Calculated properties

## trigonal PdCo [P-3m1], m/n superlattice, m = 2, n = 2
DFT-PBEsol results
resistivity times mean free path, ρλ (mean over directions): 7.444 10⁻¹⁶ Ω m²
resistivity times mean free path, ρλ (in the basal plane): 6.345 10⁻¹⁶ Ω m²
resistivity times mean free path, ρλ (along c): 11.39 10⁻¹⁶ Ω m²